Computed values

Compound & Space group & Method & Mixing energy relative to CdSe and ZnSe in the P63mc structure [meV atom⁻¹] \\
\hline
zinc cadmium selenide Zn$_5$CdSe$_6$ & P31m & PET-OMat-S (machine-learned potential) & 4.967 \\